* ordered In0.5Al0.5S [Pnma]: LDA (remark: doubtful: it includes the strain energy of another functional's geometry) energy difference ΔE with respect to the I4/mcm phase 126.1 meV per atom
* Zr2Si [I4/mmm]: LDA (remark: doubtful: it includes the strain energy of another functional's geometry) energy difference ΔE with respect to the I4/mcm phase 71.45 meV per atom